Simulation summary

Q: What does hybrid DFT (HSE06) give for UK2Br2Cl4 (C2/m)?
A: The theoretical Eg^dir is 3.19 eV.

Task: estimate the DFT (r2SCAN) result for GdTeO3Br (Pnma).
Answer: convex hull distance ΔE_hull 0.0 meV per atom, atomization energy per atom 4.89 eV/atom, theoretical density 5.45 g cm⁻³ and DFT+SOC formation energy -2.188 eV/atom

Q: What does DFT (r2SCAN) give for InMg5Y4 (C2/m)?
A: The shortest Y–Mg bond length is 3.15 Å, the shortest Y–In bond length is 3.18 Å and the minimum Mg–Mg interatomic distance is 3.19 Å.

Task: estimate the DFT (r2SCAN) result for AlFeCo2 (P4/mmm).
Answer: DOS at the Fermi level 0.22 per eV per atom

Task: estimate the r2SCAN+U result for Rb2CuCoF6 (Cmmm).
Answer: number of electrons in occupied 4p states per Rb atom 6.0, centroid of the occupied Rb 4p PDOS (E_VBM = 0) -8.63 eV, number of electrons in occupied 3d states per Cu atom 9.1, centroid of the occupied Cu 3d PDOS (E_VBM = 0) -2.01 eV, number of electrons in occupied 3d states per Co atom 7.1 and centroid of the occupied Co 3d PDOS (E_VBM = 0) -2.24 eV

Q: What does DFT (r2SCAN) give for AuCuSb (F-43m)?
A: The reflectivity for light of wavelength 450 nm is 75 %, the reflectivity for light of wavelength 550 nm is 71 %, the reflectivity for light of wavelength 633 nm is 56 % and the reflectivity for light of wavelength 650 nm is 53 %.

Task: estimate the DFT (r2SCAN) result for body-centered tetragonal lithium nitridoborate.
Answer: stiffness matrix element C11 163 GPa, stiffness matrix element C12 70.5 GPa, stiffness matrix element C13 31.9 GPa, stiffness matrix element C33 101 GPa, stiffness matrix element C44 42.1 GPa and stiffness matrix element C66 47.8 GPa

Task: estimate the DFT (r2SCAN) result for PdRaO3 (P6_3/mmc).
Answer: number of electrons in occupied 4d states per Pd atom 7.9, centroid of the occupied Pd 4d PDOS (E_VBM = 0) -3.98 eV, number of electrons in occupied 2p states per O atom 5.0 and centroid of the occupied O 2p PDOS (E_VBM = 0) -2.74 eV

Task: estimate the r2SCAN+rVV10 result for PuFeRbSe3 (P2_1/m).
Answer: electric field gradient (EFG) Vzz at rubidium nuclei -2.61 ×10²¹ V/m², Rb-site field-gradient asymmetry parameter 0.24, size of the Rb NMR quadrupolar coupling CQ 8.42 MHz, highest Rb NQR frequency 4.25 MHz, electric field gradient (EFG) Vzz at iron nuclei -6.06 ×10²¹ V/m² and Fe-site field-gradient asymmetry parameter 0.71

Task: estimate the DFT (r2SCAN) result for Ta7DyO19 (P-6c2).
Answer: mh* (ab plane) 8.0 m0 and m*h,∥c 11 m0

Q: What does DFT (r2SCAN) give for Dy3O4Br (Cmcm)?
A: The shortest Dy–O bond length is 2.17 Å and the shortest Dy–Br bond length is 3.20 Å.

Q: What does DFT (r2SCAN) give for NiSnP (P21/c)?
A: The Re(ε) at 633 nm is 9.8 and the imaginary part of the dielectric function at 633 nm is 33.